{"formula": "amorphous SiO2 slab bearing 4.1 OH per square nanometer of surface", "case": "band of the antisymmetric Mo-Cl stretch of Cl bonded to Mo (one mode per cell) at the reacting site before the step O-H* + (O)2MoCl3* → (O)3MoCl2* + HCl (earlier: MoCl5 binds at O-H and loses Cl as HCl, then the grafted group loses Cl as HCl to another O-H), A_cell = 1.5 nm²", "xc": "r2SCAN+rVV10", "remark": "one small patch, and a learned potential made the glass; noisy force constants", "Cartesian spring constant between the bonded atoms along the internuclear axis [eV/Å²]": 8.9}
{"formula": "clean RuAl(110)", "case": "ordered monolayer of the thiol C2H6S (R-SH → RS* + ½ H2, R = ethyl)", "xc": "optB88-vdW on rev-vdW-DF2 geometries", "remark": "not checked against measurements; r2SCAN+rVV10's magnetism here may be an artefact; a small difference, which magnifies errors", "reaction energy per additional molecule as coverage goes from 3.19 to 3.99 nm⁻² (negative if favourable) [eV]": -2.5, "reaction energy per additional molecule as coverage goes from 3.99 to 5.32 nm⁻² (negative if favourable) [eV]": -1.7}
{"formula": "second transition state in the aqueous cleavage of the Si-O bond of SiF3-OSn(OH)3 (a cluster model of a silicate of Sn) by OH⁻", "case": "3 further explicit waters, etchant at 1 mol/L, associative path; at this point: 2 H transfers", "xc": "ωB97M-V/SMD//B3LYP-D4", "WBI of the Si–O bond to the leaving group": 0.72, "intrinsic atomic orbital partial charge on the central silicon atom [e]": 1.98, "net atomic charge of the leaving O from IAO population analysis [e]": -0.97}
{"formula": "AbC AcB-stacked antiparallel heterobilayer of CdI2-type ZnBr2 (top) and ZrSe2 (bottom)", "case": "stacking listed bottom to top, anions in uppercase, layers strained to a common in-plane lattice constant", "xc": "LDA", "remark": "not checked against measurements", "VBM energy with the top-side vacuum level set to zero [eV]": -5.421, "conduction band edge with respect to the vacuum level above the slab [eV]": -5.254}